gas-phase dissociative electron attachment e⁻ + TeMe(SMe) → TeMe + SMe⁻ | CCSD(T)//ωB97X-D3(BJ) (remark: not checked against measurements) | thermochemical threshold at 0 K 0.31 eV
reaction BH3(g) + e⁻ → BH2(g) + H⁻(g) | r²SCAN-D4//ωB97X-D3(BJ) (remark: not checked against measurements) | thermochemical threshold at 0 K 3.60 eV
gas-phase dissociative ionization e⁻ + SiEt2Cl → SiEtCl + C2H5⁺ + 2 e⁻ | ωB97M-V//ωB97X-D3(BJ) (remark: not checked against measurements) | thermochemical threshold at 0 K 10.10 eV
electron-induced dipolar dissociation of gaseous SiH2BrI into H⁻ and SiHBrI⁺ | B2GP-PLYP-D3(BJ)//ωB97X-D3(BJ) (remark: not checked against measurements) | thermochemical threshold at 0 K 10.57 eV